Crystal & Symmetry & System & Method & Remark & Result \\
\hline
CuLi2P & P6_3/mmc & r2SCAN structure & r2SCAN + Boltzmann transport with a constant mean free path & this method missed its lab check; the bands' parts of the mean Hall coefficient nearly cancel, so unequal scattering could change even its sign; so anisotropic that a polycrystal's value can lie far from the mean & weak-field ordinary Hall coefficient at 295 K with the magnetic field along the a axis -22.6 ×10⁻¹⁰ m³/C; ordinary weak-field Hall coefficient at 295 K with the field along the c axis (negative for electron-like carriers) 31.8 ×10⁻¹⁰ m³/C; orientation-averaged normal Hall coefficient at 295 K (low field, negative for n-type conduction) -4.47 ×10⁻¹⁰ m³/C \\
4H-SiC & P63mc & P on Si's site next to interstitial H, on the hexagonal site of Si, net spin 1 μB at charge +1 and 0 μB at charge 0, in a metastable form at charge 0 & HISS & one charge is never the lowest (negative U); this method missed its lab check & (+1/0) charge transition level above the VBM 1.71 eV; donor ionization energy (+1/0) 1.97 eV \\
zinc-blende AlAs & - & arsenic–aluminum divacancy, charge -2, atom: Al with 4 As at 2.40 to 2.50 Å, 3.9 Å from the defect & PBEsol ΔSCF on r2SCAN geometries & such values missed their lab check, which had only other elements & Al 2p BE shift vs. pristine crystal -0.78 eV \\
the reaction Co(Me-amd)* → Co(CH3NC(CH3)NCH2)* + H* on Co/Si-terminated CoSi2(110) & - & Me-amd: N,N'-dimethylacetamidinate & r2SCAN+rVV10//rev-vdW-DF2 & this method puts whole depositions too far uphill & ΔE_r (each adsorbed species calculated separately) -0.08 eV \\
amorphous In-Zn oxide (In:Zn = 1:1) & - & 11 non-hydroxyl O atoms (those within 4 Å of the defect) at interstitial H (charge +1; as a hydroxyl; nearest metals In at 2.5 Å, In at 2.6 Å, In at 2.9 Å, In at 3.2 Å and Zn at 3.2 Å) & r²SCAN & not checked against measurements; a learned potential made the glass; includes a lasting rearrangement of the glass; without the cell's charged background, about 0.2 eV higher per unit of positive charge & average O 1s XPS binding-energy shift (initial-state approximation, referenced to the same atoms without the defect) -0.03 eV \\
amorphous form of InGaZnO4 & - & O atom (bonded to 1 In, 1 Ga and 1 Zn; 3.18 Å from the defect) at an O vacancy holding one H (charge +1; as H on metal; the missing O was bonded to 2 Ga and 1 Zn; nearest metals Ga at 1.9 Å, Zn at 2.4 Å, Ga at 2.9 Å, Ga at 3.0 Å and In at 3.5 Å) & HSE06 on r2SCAN geometries & such values missed their lab check; a learned potential made the glass & C_Q(¹⁷O) 6.41 MHz \\
non-crystalline In-Zn oxide of metal composition In:Zn = 5:1 & - & O atom (bonded to 3 In at 1.99 to 2.08 Å), defect-free, quenched sample 1 & r2SCAN with semicore states & such values missed their lab check; a learned potential made the glass & C_Q(¹⁷O) 5.13 MHz \\
Be-doped wurtzite GaN with 12.5% cation substitution and compensating N vacancies on 4.17% of N sites & - & stress-free, one quasi-random Ga42Be6N46 cell & HSE06 & not checked against measurements & k_t² 1.6 % \\
amorphous In-Ga-Zn oxide (In:Ga:Zn = 4:2:3) & - & O atom (bonded to 4 In; 3.16 Å from the defect) at interstitial H (charge -1; as H on metal; nearest metals In at 1.8 Å, In at 2.2 Å, Zn at 2.4 Å, In at 2.5 Å and In at 3.1 Å) & r²SCAN & such values missed their lab check; a learned potential made the glass; usually not the lowest form at this charge & C_Q(¹⁷O) 2.53 MHz; η (EFG) 0.85 \\
In-Ga-Zn oxide (amorphous, 3:2:1 metal atomic ratio) & - & In atom (neighbours O at 2.09, 2.11, 2.13, 2.17, 2.40 and 2.55 Å; nearest metal Zn at 2.80 Å; 4.37 Å from the defect) at an O vacancy (charge +1; the missing O was bonded to 1 In, 1 Ga and 1 Zn; nearest metals In at 2.2 Å, Ga at 2.5 Å, Zn at 2.6 Å, Zn at 2.7 Å and In at 3.4 Å) & r²SCAN & a learned potential made the glass; it may ionize in a larger cell; this form is never the stable one in HSE06 & site-projected s spin magnetisation (PAW sphere) 0.009 electrons; p-electron spin moment of the atom within its PAW sphere 0.000 electrons; d-orbital spin population in the atom's PAW sphere 0.000 electrons \\
the reaction Pt(MeCp)(CH3)3(g) + 2 SiH3Cl(g) → PtSi(s) + cyclo[C(CH2)CHCHCHCH](g) + SiCl2(g) + 3/2 C2H4(g) + 5 H2(g) & - & - & CCSD(T) with measured sublimation enthalpies and rev-vdW-DF2's formation energy of the solid & - & ΔH_rxn(298 K) 0.98 eV \\
TaN & P-6m2 & Ru impurity, rich limits set by the pure elements or spontaneous vacancies, ignoring other compounds & r²SCAN & this method missed its lab check; may not be converged with the cell's size; this route is in doubt & equilibrium activation energy Q for diffusion via N vacancies in the Ta-rich limit, measured from its lowest-energy site 8.80 eV; equilibrium activation energy for diffusion by the N vacancy mechanism, relative to its most stable site (N-rich limit) 16.76 eV \\